DFT results

Ni2Cu3 in R-3m, double counting: fixed, bands: pbesol, kelvin: 600
functional: PBEsol+DMFT at 600 K with a fixed double counting, paramagnetic
calculated paramagnetic-phase band gap from dynamical mean-field theory: 0.0 eV
mass renormalisation factor within DMFT: 2.00
Sommerfeld coefficient γ per formula unit from DMFT: 23.5 mJ/(mol K²)
max. long-lived local moment mz (DMFT, PM phase): 0.30 μ_B
maximum DMFT instantaneous local moment √⟨m_z²⟩: 1.02 μ_B

monoclinic Cu₂NbO₃ in P2/c, No. 13
functional: r2SCAN
remark: the magnetic order is undecided
maximum local moment m_max: 0.62 μ_B
saturation magnetisation μ_0M_s: 0.04 T
absolute DOS spin polarization at EF: 49 %
lowest energy among non-FM spin configurations, referenced to FM: 0.0 meV per magnetic atom

ScRh3O6 in P21/c
functional: r2SCAN
density: 6.97 g/cm3
energy relative to competing phases: 14 meV per atom
cohesive energy: 5.36 eV atom⁻¹

trigonal LiCaFeF₆ in P-31c, No. 163
functional: HSE06
magnetic moment per atom: 0.00 Bohr magnetons per atom

orthorhombic SrZnTe₂ in Pmn2₁, No. 31
functional: r2SCAN
enthalpy of formation: -1.27 eV atom⁻¹

monoclinic Fe₂TiO₅ in C2/m, No. 12
functional: r²SCAN+U, with HSE06's ε∞
maximum phonon frequency ω_max at Γ (with NAC): 802 cm-1

rutile-type MnF₂
functional: HSE06
calculated energy band gap: 4.81 eV
expt.: band gap = 9.0 eV (rutile)

rhombohedral Be₈SiB₄ in R3m, No. 160
functional: r2SCAN
bulk modulus: 159 GPa

monoclinic CuNiCoSnS₄ in Cm, No. 8
functional: r²SCAN+rVV10
density: 5.32 g/cm3
energy relative to competing phases: 90 meV per atom
cohesive energy: 4.14 eV atom⁻¹
D(EF): 0.29 per eV per atom

γ′-Fe₃PtN
functional: r2SCAN
energy released in the reaction with solid sulfur: 0.98 eV per S atom
weight gain in the first step of sulfur uptake: 8.5 %

CrWN2 in R-3m
functional: r2SCAN
bulk modulus: 278 GPa

AgHg2GaTe4 in I-42m
functional: r²SCAN+rVV10
enthalpy of formation: -0.23 eV atom⁻¹

monoclinic MgOs₂O₆ in C2/m, No. 12
functional: r2SCAN
modulus of rigidity (G): 98 GPa
elastic modulus: 245 GPa

Nb5Co3 in Im-3m
functional: r2SCAN
enthalpy of formation: -0.06 eV atom⁻¹

orthorhombic CsInO₂ in Pbca, No. 61
functional: r2SCAN
enthalpy of formation: -1.68 eV atom⁻¹

chalcopyrite CuGaSe₂ in I-42d, No. 122
functional: DD-r²SCANH with spin-orbit coupling
Eg^dir − Eg (DD-r2SCANH): 0.00 eV